crystal & symmetry & system & method & remark & average outward displacement of the defect's nearest neighbors [Å] \\
\hline
triclinic Sn2Si4C3Ge3 & P1, No. 1 & neutral silicon on the tin site (next to 1 C), 24-atom supercell & r2SCAN & doubtful: the result may have an error that comes from the set-up or the analysis & -0.241 \\